{"formula": "dissociation of adsorbed HCOOH into adsorbed HCOO and H on CO-precovered Ru(10-15) (8.9 CO per nm²)", "case": "surface cell area 1.35 nm²", "xc": "RPBE//rev-vdW-DF2", "remark": "the search may have missed a lower arrangement of the layer; any barrier to entering the layer is left out", "energy of the transition state relative to the gas-phase reactant [eV]": 1.10}
{"formula": "*CH3CH2CH2CH3 → *CH3CH2CH2CH2 + *H on the Co/Si-terminated CoSi2(110) facet", "xc": "RPBE//rev-vdW-DF2", "energy of the transition state relative to the gas-phase reactant [eV]": 1.37}